crystal & symmetry & case & theory & result \\
\hline
WAs$_2$ & C2/m, monoclinic & neutral arsenic on the tungsten site, 36-atom cell & r²SCAN & average outward relaxation of the first-neighbor shell around the defect 0.082 angstrom; largest displacement of a host atom 0.188 angstrom \\
Ra$_2$SrPo$_3$ & P-3m1, trigonal & - & GGA-PBEsol & Debye temperature from elastic constants 136.7 K \\